Computed values

[r2SCAN+rVV10 on rev-vdW-DF2 geometries] pristine (111) facet of Al, ordered monolayer of the thiol C7H8S (R-SH → RS* + ½ H2, R = benzyl), 3.63 molecules per nm², 1 per cell (remark: not checked against measurements; a thicker slab binds a little more weakly): monolayer formation energy per molecule from the uncoated substrate and the vapor (negative values favorable) = -1.55 eV
[r2SCAN on HSE06 geometries] HfO2 [Pca21], La on Hf's site next to Ta on Hf's site, charge +1, spin 1/2, about C1 symmetry, nucleus: La with 8 O at 2.29 to 2.91 Å, part of the defect, 2.31 Å from the atom with the most spin (remark: a lower, rearranged state exists; the electron may be partly the host's own; the isotropic part lacks core polarization): ¹³⁹La Fermi contact hyperfine coupling = 137 MHz, ¹³⁹La dipolar hyperfine term A_dip (A∥ = A_iso + 2A_dip) = 49.6 MHz
[r2SCAN+rVV10] pristine rutile GeO2(110), etch step CF4(g) → CF3 (on 1 O) + F (on 1 Ge) (CF4 breaking its C-F bond), 1.07 nm² cell (remark: not checked against measurements; sensitive to the slab's thickness): adsorption energy of the pre-reaction complex (negative if exothermic) = -0.44 eV, reaction energy ΔEr (product relative to isolated reactants) = -1.56 eV
[transition-state theory on HSE06-D3(BJ)//r2SCAN+rVV10] α-cristobalite SiO2(101) with a single-silanol surface concentration of 4.9 × 10¹⁴ cm⁻², reaction Si-O-H* + InMe3 → Si-O-InMe2* + CH4 (next cycle's ligand exchange; following O-H* + SiCl4 → O-SiCl3* + HCl and then O-SiCl3* + H2O → O-SiCl2(OH)* + HCl and then O-SiCl2(OH)* + H2O → O-SiCl(OH)2* + HCl and then O-SiCl(OH)2* + H2O → O-Si(OH)3* + HCl; the grafted Si is bonded to one O of the surface), 1.63 nm² cell (remark: r2SCAN+rVV10 missed its lab check on barriers): log10 of the reaction rate per free site (s⁻¹) from the gas phase at 1 Torr and 100 °C = 4.1, log10 of the reaction rate per free site (s⁻¹) from the gas phase at 1 Torr and 200 °C = 3.4, log10 of the reaction rate per free site (s⁻¹) from the gas phase at 1 Torr and 300 °C = 2.9, log10 of the reaction rate per free site (s⁻¹) from the gas phase at 1 Torr and 400 °C = 2.7, base-10 log of the elementary-step rate constant, in s⁻¹, from the adsorbed initial state at 100 °C = 4.9, base-10 log of the elementary-step rate constant, in s⁻¹, from the adsorbed initial state at 200 °C = 6.5
[r2SCAN molecular dynamics] Si(100)-(2×1), with one H on each dimer atom, after adding 2.5 HCl per nm², one impact of a neutral 25 eV Ar atom, incident along the normal, on a line that passes 0.89 Å from H 0.8 Å below the top and 0.40 Å from Si 2.1 Å below the top, slab at 0 K, depths below the host's highest atom, negative above it (remark: one trajectory, not a mean): projectile depth at 35.1 fs = 1.12 Å, projectile depth at 56.8 fs = 1.56 Å, projectile depth at 131.9 fs = 1.53 Å, projectile depth at 209.3 fs = 0.51 Å, projectile depth at 296.5 fs = -1.26 Å, projectile depth at 353.7 fs = -2.46 Å
[hybrid DFT (HSE06)] β-SiC, Si self-interstitial, 3C polytype, charge +3, spin 1/2, about C3v symmetry, nucleus: C with 5 Si at 1.82 to 2.02 Å, 1.82 Å from the atom with the most spin (remark: the cell is far too small for this state): isotropic HFCC for ¹³C = 63.7 MHz, axial component b of the carbon-13 hyperfine tensor (A∥ = a + 2b) = 0.14 MHz, Voronoi atomic spin population ρ = 0.009 electrons, net s-electron spin within the atom's projector augmented-wave sphere = 0.008 electrons
[hybrid DFT (HSE06)] germanium vacancy close to the interface between SiO2 and Si0.75Ge0.25(110) strained to the Si lattice constant, 6.5 Å into the Si0.75Ge0.25 from interface 2, at a site bonded to 1 Ge + 3 Si (remark: one site in one model): total spin magnetic moment (q = 0) = 0.00 μ_B, shortest Si-Ge distance across the vacancy in charge state 0 = 2.93 Å
[DFT (r2SCAN)] GaN [P63mc], B on Ga's site at the threading edge (a-type) dislocation, Burgers vector 1/3⟨11-20⟩, line along [0001], glide plane (1-100), core structure: 8 ring, one defect per 10.4 Å of line: dNN(B) at the dislocation core, q = 0 = 1.41 Å, net atomic charge of B at the dislocation core from Löwdin population analysis, charge state 0 = 0.36 e, lowest-energy site to core center distance (q = 0) = 1.1 Å, excess Voronoi volume of its most stable site in the clean dislocation core, for charge state 0 = 6.8 %